{"compound": "Na2B4O7", "space_group": "I41cd", "method": "DFT-r2SCAN", "lowest principal piezoelectric d coefficient (E ∥ polar axis) [pC/N]": -9.2, "maximum thickness-shear mode (TSM) coupling k² [%]": 15.8, "largest transverse piezoelectric stress coefficient e31,f of a film clamped in plane [C/m2]": 0.78, "maximum piezoelectric energy-harvesting FOM (e31,f)²/(ε_0ε_r) [GPa]": 12.0}
{"compound": "Al14 N15 Sc1", "space_group": "Cmc2_1", "method": "DFT-r2SCAN", "lowest principal piezoelectric d coefficient (E ∥ polar axis) [pC/N]": -2.9, "maximum thickness-shear mode (TSM) coupling k² [%]": 8.6, "largest transverse piezoelectric stress coefficient e31,f of a film clamped in plane [C/m2]": 1.26, "maximum piezoelectric energy-harvesting FOM (e31,f)²/(ε_0ε_r) [GPa]": 16.2}